Computed values

A neutral cesium vacancy in ordered CsI<sub>0.25</sub>Cl<sub>0.75</sub> (#65) (Wyckoff site 4g, x = 0.23, y = 0, z = 0, cesium-rich environment) was studied in r²SCAN+rVV10, where its formation enthalpy equals 4.63 eV.
Within r²SCAN+rVV10 with HSE06 band edges, a carbon atom occupying an oxygen lattice site in SnO (#31) (growth conditions giving the lowest defect formation energy) is found to have a defect formation energy with E<sub>F</sub> halfway between the VBM and CBM of 3.75 eV.
Within r²SCAN, a neutral praseodymium vacancy in Pr<sub>2</sub>Zn<sub>6</sub>Ge<sub>3</sub> (#189) (praseodymium-rich environment) is found to have a formation enthalpy of 3.38 eV.
Within HSE, O vacancy in CaGe2O5 (P-1) (site 2i at 0.07 0.93 0.25) (remark: further charges may be stable) is found to have a (2+/0) charge transition level above the VBM of 3.02 eV, a (2+/0) charge transition level below the CBM of 1.60 eV, a (0/2-) charge transition level above the VBM of 4.18 eV and a (0/2-) charge transition level below the CBM of 0.44 eV.
The hydrogen interstitial in Al<sub>3</sub>O<sub>3</sub>N (#166) (growth conditions giving the lowest defect formation energy) was studied in r²SCAN with HSE06 band edges, where its defect formation energy with E<sub>F</sub> halfway between the VBM and CBM equals 1.84 eV.
A randomly mixed alloy of Cu<sub>2</sub>ZnSi<sub>0.375</sub>Sn<sub>0.625</sub>S<sub>4</sub> (#31) was studied in HSE, where its bandgap calculated with spin–orbit coupling (SOC) equals 1.61 eV and its calculated band-gap bowing equals 0.69 eV.
Within r²SCAN with HSE06 band edges, a fluorine atom occupying an oxygen lattice site in zinc blende ZnO (growth conditions giving the lowest defect formation energy) (remark: further charges may be stable) is found to have a defect formation energy with E<sub>F</sub> halfway between the VBM and CBM of -0.81 eV.
Within HSE, a lithium atom occupying a strontium lattice site in SrSn(PO<sub>4</sub>)<sub>2</sub> (#15) (remark: further charges may be stable) is found to have a (0/-) charge transition level above the VBM of 0.69 eV and a (0/-) charge transition level below the CBM of 5.13 eV.
The (001) surface of eta-AuSn<sub>4</sub> (#68) (outermost layer 2 Sn, subsurface Au) was studied in r²SCAN, where its displacement of surface tin atoms away from the middle of the slab equals -0.16 angstrom.
Within r²SCAN+rVV10 with HSE06 band edges, a sulfur atom occupying a chlorine lattice site in C<sub>13</sub>H<sub>11</sub>ClCuN<sub>3</sub> (#36) (in equilibrium with the host's decomposition products) (remark: further charges may be stable) is found to have a formation energy E<sub>f</sub> of the defect with charge 0 for a Fermi level at the top of the valence band of -0.02 eV and a formation energy E<sub>f</sub> of the defect with charge -1 for a Fermi level at the top of the valence band of 1.69 eV.
Within r²SCAN+rVV10, CH5NTeZn (Pbca) is found to have an exfoliation energy per unit area of 12.1 meV/Å², a layer exfoliation energy (ΔE<sub>exf</sub>) of 17 meV atom⁻¹, a monolayer IP of 4.12 eV and a 1L electron affinity of 0.92 eV.
The (100) surface of Mn(OH)Cl (#62) (outermost layer Cl (out of OHCl), subsurface Mn, OH (out of OHCl), OHCl, Mn, Mn, OHCl and OHCl, from the bulk band edges) was studied in r²SCAN+U+rVV10, where its CBM depth below vacuum equals 3.53 eV.
Measurements on SrSe (Fm-3m) find a formation enthalpy of -385.8 kJ/mol (298 K). rock salt SrSe was studied in r²SCAN+rVV10, where its formation energy equals -2.39 eV per atom.
The fluorine self-interstitial in KLiYF<sub>5</sub> (#14) was studied in HSE, where its (+/0) charge transition level above the VBM equals 0.51 eV, its (+/0) charge transition level below the CBM equals 9.05 eV, its (0/-) charge transition level above the VBM equals 2.20 eV and its (0/-) charge transition level below the CBM equals 7.36 eV.
Within r²SCAN with HSE06 band edges, a sulfur vacancy in Ag<sub>2</sub>CdGeS<sub>4</sub> (#31) (4b lattice site, (x, y, z) = (0.23, 0.83, 0.88), growth limit where this defect forms most easily) (remark: further charges may be stable) is found to have a formation energy E<sub>f</sub> of the defect with charge +2 for a Fermi level at the top of the valence band of 0.48 eV, a formation energy E<sub>f</sub> of the defect with charge +1 for a Fermi level at the top of the valence band of 1.21 eV and a formation energy E<sub>f</sub> of the defect with charge 0 for a Fermi level at the top of the valence band of 1.59 eV.
As at infinite dilution in ZrIn<sub>3</sub> (#139) was studied in r²SCAN (remark: it replaces In), where its dissolution energy at saturation equals 0.95 eV and its ΔV on adding the solute equals -5.3 Å³ per solute atom.
The (011) surface of orthorhombic Y2Mo3O12 (Pbcn) (ending in 2 O (out of 3 O) over Mo (out of MoO), O (out of MoO), O, O, O, O, O (out of 3 O), O, Y2Mo2, 6 O, Y2Mo2, O, 3 O, O, O, O, O, MoO, MoO, O, O, O, O, 3 O and O, from the bulk band edges) was studied in HSE, where its CBM depth below vacuum equals 3.82 eV.
The (11-20) surface of K<sub>4</sub>CdCl<sub>6</sub> (#167) (outermost layer 2 K, subsurface 2 Cl) was studied in r²SCAN+rVV10, where its surface energy per unit area equals 0.26 J m⁻².
Interstitial Zr in NaRhZrO4 (Imma) was studied in r²SCAN with HSE06 band edges (remark: further charges may be stable), where its number of unpaired spins in charge state +4 equals 0.00, its number of unpaired spins in charge state +3 equals 1 and its number of unpaired spins in charge state +2 equals 0.00.
Sulfur diffusing interstitially in GeO<sub>2</sub> (α-quartz, q=0) was studied in RPA+ on r²SCAN's orbitals (remark: this method missed its lab check), where its migration energy E<sub>m</sub> parallel to [0 0 1] equals 0.99 eV.
The (100) surface of Sc2GeTe4 (C2/m) (ending in half a plane of Ge over Te, from the bulk band edges) was studied in HSE, where its VBM depth below vacuum equals 4.94 eV.
A vanadium atom occupying a calcium lattice site in CaF<sub>2</sub> (#225) was studied in HSE, where its (0/-) charge transition level above the VBM equals 8.99 eV and its (0/-) charge transition level below the CBM equals 0.46 eV.
The (100) surface of Fe<sub>2</sub>VGa (#225) (outermost layer 2 Fe, subsurface VGa) was studied in r²SCAN, where its work function equals 4.06 eV.
The hydrogen interstitial in ordered GaAs<sub>0.875</sub>P<sub>0.125</sub> (#216) was studied in r²SCAN with HSE06 band edges, where its E<sub>ZPL</sub> (electron capture, initial charge 0) equals 0.87 eV and its lattice reorganization energy λ (e⁻ capture, initial q = 0) equals 1.11 eV.
Mg on Tb's site in TbBi2O4Br (P4/mmm) (in the growth that favours it most) was studied in r²SCAN with HSE06 band edges (remark: further charges may be stable), where its defect formation energy with E<sub>F</sub> halfway between the VBM and CBM equals 1.33 eV.
Within r²SCAN with HSE06 band edges, a vanadium atom occupying a niobium lattice site in Ba<sub>2</sub>GaNbO<sub>6</sub> (#225) is found to have an emission bandwidth at 300 K for hole capture by a center of charge -1 of 0.61 eV.
Within r²SCAN+rVV10, a single S ↔ Se site swap in ordered Sb<sub>2</sub>Se<sub>1.5</sub>S<sub>1.5</sub> (#11) (charge: 0) is found to have a formation energy of a close antisite pair of 0.00 eV.
A fluorine atom occupying an oxygen lattice site in BaGeTeO<sub>6</sub> (#188) was studied in r²SCAN with HSE06 band edges, where its (+/0) charge transition level above the VBM equals 3.69 eV, its (+/0) charge transition level below the CBM equals 1.25 eV, its (0/-) charge transition level above the VBM equals 3.73 eV and its (0/-) charge transition level below the CBM equals 1.22 eV.
Within r²SCAN, an aluminum atom occupying a hafnium lattice site next to the lithium interstitial in m-HfO<sub>2</sub> is found to have a complex binding energy ((Al<sub>Hf</sub>–Li<sub>i</sub>)<sup>+</sup> formed from Al<sub>Hf</sub><sup>0</sup> + Li<sub>i</sub><sup>+</sup>, positive means attraction) of 0.95 eV and a complex binding energy ((Al<sub>Hf</sub>–Li<sub>i</sub>)<sup>0</sup> formed from Al<sub>Hf</sub><sup>-</sup> + Li<sub>i</sub><sup>+</sup>, positive means attraction) of 1.12 eV.
Within HSE, the (100) surface of Sr<sub>2</sub>CrNbO<sub>6</sub> (#225) (outermost layer Sr<sub>2</sub>O<sub>2</sub>, subsurface CrNbO<sub>4</sub>, from the bulk band edges) is found to have a CBM depth below vacuum of 0.95 eV.
A neutral indium vacancy in CdInPS (#160) (indium-rich environment) was studied in r²SCAN+rVV10, where its unrelaxed formation energy E<sub>f</sub> equals 5.04 eV and its change in total magnetic moment equals 1 μB.
The (0001) surface of Ti<sub>2</sub>FeNiSb<sub>2</sub> (#160) (outermost layer Sb, subsurface Ni and, on the other side, outermost layer Ti, subsurface Fe) was studied in r²SCAN, where its mean surface excess energy per unit area equals 1.93 J m⁻² and its mean direction-averaged surface stress (tensile positive) equals 0.8 N/m.